First-principles data

high-temperature lanthanum borate(010), slab thickness = 7.7 Å
functional: GGA-PBE
valence band maximum below the vacuum level: 6.2 eV

orthorhombic Cd$_2$HgSSe$_2$(100) in #44, slab thickness = 6.4 Å
functional: r²SCAN
valence band maximum below the vacuum level: 5.8 eV

CaTe, (110) film, about 9 Å thick, with Zn for the outermost Ca
functional: vdW-DF-cx
valence band maximum below the vacuum level: 5.4 eV

monoclinic Hf$_3$S$_5$Te in #8, two-dimensional (2D) nanosheet, number of layers: 2
functional: r2SCAN+rVV10
remark: doubtful
valence band maximum below the vacuum level: 5.1 eV

θ-aluminum oxide(100), slab thickness = 5.8 Å
functional: HSE06@PBE
valence band maximum below the vacuum level: 8.4 eV

rhombohedral Pt$_3$SSe$_5$ in #146, two-dimensional (2D) nanosheet, number of layers: 2
functional: DFT-LDA
remark: doubtful
valence band maximum below the vacuum level: 5.3 eV

monoclinic InGaAlP$_3$(010) in #8, slab thickness = 7.9 Å
functional: HSE06@PBE
valence band maximum below the vacuum level: 5.9 eV

monoclinic ordered Mg$_{0.5}$Cd$_{0.5}$I$_2$ in #12, two-dimensional (2D) nanosheet, number of layers: 2
functional: DFT-LDA
valence band maximum below the vacuum level: 6.5 eV

trigonal ordered Sn$_{0.25}$Ge$_{0.75}$(11$\bar{2}$0) in #156, 8.3 Å slab, dangling bonds saturated with H
functional: DFT-LDA
valence band maximum below the vacuum level: 4.6 eV

rhombohedral InAlSbBi(11$\bar{2}$0) in #160, slab thickness = 9.2 Å
functional: GGA-PBE
valence band maximum below the vacuum level: 4.5 eV

trigonal YScAlN$_3$(11$\bar{2}$0) in #156, slab thickness = 6.4 Å
functional: GGA-PBEsol
valence band maximum below the vacuum level: 3.4 eV

tetragonal lanthanum silver oxysulfide(100) in #129, slab thickness = 12.3 Å
functional: PBE+D3(BJ)
valence band maximum below the vacuum level: 4.0 eV

monoclinic Sb2SSeTe in Pm, 2D sheet, N = 2 layers
functional: PBEsol+D3(BJ)
remark: doubtful
valence band maximum below the vacuum level: 4.8 eV

monoclinic Hf$_2$TiS$_6$ in #12, two-dimensional (2D) nanosheet, 1 monolayer
functional: PBE+D3(BJ)
valence band maximum below the vacuum level: 6.1 eV

tetragonal LiAgF$_2$(110) in #122, slab thickness = 7.3 Å
functional: HSE06@PBE
valence band maximum below the vacuum level: 7.8 eV

monoclinic ordered Mg$_{0.25}$Zn$_{0.75}$O(010) in #8, slab thickness = 4.9 Å
functional: PBE+D3(BJ)
valence band maximum below the vacuum level: 5.9 eV

γ-copper(I) bromide(110), slab thickness = 8.1 Å
functional: r²SCAN
valence band maximum below the vacuum level: 5.2 eV

SnSi3 in R3m, (11-20) surface, 6.1 Å film, hydrogen-capped
functional: HSEsol
valence band maximum below the vacuum level: 5.2 eV

AlN in Fm-3m, (001) surface, 6.1 Å film
functional: GGA-PBEsol
valence band maximum below the vacuum level: 4.9 eV
experiment: AlN (P63mc): ionisation energy 9.5 eV (air-exposed epitaxial film, unchanged after sputter and anneal, synchrotron ARUPS)

fluorite cadmium fluoride(111) in #225, slab thickness = 15.8 Å
functional: r²SCAN
valence band maximum below the vacuum level: 8.6 eV
experiment: CdF2 (Fm-3m): ionisation energy 11.7 eV (photoemission threshold, Ar-sputtered and annealed surface, UPS)

trigonal MgCdAsCl(11$\bar{2}$0) in #156, slab thickness = 6.6 Å
functional: PBEsol+D3
valence band maximum below the vacuum level: 5.0 eV

rhombohedral ScGeSbTe$_4$ in #160, two-dimensional (2D) nanosheet, number of layers: 2
functional: RPBE
remark: doubtful
valence band maximum below the vacuum level: 4.4 eV

B1 lithium chloride(110), slab thickness = 7.2 Å
functional: PBE+D3(BJ)
valence band maximum below the vacuum level: 6.8 eV

rhombohedral AsP(11$\bar{2}$0) in #160, slab thickness = 12.7 Å
functional: DFT-LDA
valence band maximum below the vacuum level: 5.0 eV

trigonal ordered Mg$_{0.5}$Zn$_{0.5}$S$_{0.5}$Se$_{0.5}$(11$\bar{2}$0) in #156, slab thickness = 7.9 Å
functional: PBE0@PBE
valence band maximum below the vacuum level: 7.3 eV

germanium phosphide, two-dimensional (2D) nanosheet
functional: GGA-PBE
valence band maximum below the vacuum level: 5.7 eV

TiSn$_3$S$_7$Se, neutral antisite Se on the S sublattice (site 3 of 5) in a sheet, 36-atom supercell
functional: r²SCAN
valence band maximum below the vacuum level: 6.7 eV

tetragonal ordered GaP$_{0.5}$As$_{0.5}$(100) in #115, slab thickness = 9.8 Å
functional: GGA-PBEsol
valence band maximum below the vacuum level: 5.0 eV

tin disulfide, neutral antisite S on the Sn sublattice in a sheet, 36-atom supercell
functional: r²SCAN
valence band maximum below the vacuum level: 6.9 eV

orthorhombic indium(I) iodide(010) in #63, slab thickness = 18.7 Å
functional: DFT-LDA
valence band maximum below the vacuum level: 4.8 eV

orthorhombic HfSnO$_4$(100) in #65, slab thickness = 13.6 Å
functional: HSE06@PBE
valence band maximum below the vacuum level: 8.7 eV

rhombohedral Ga$_2$NAs(11$\bar{2}$0) in #160, slab thickness = 7.1 Å
functional: GGA-PBEsol
valence band maximum below the vacuum level: 4.9 eV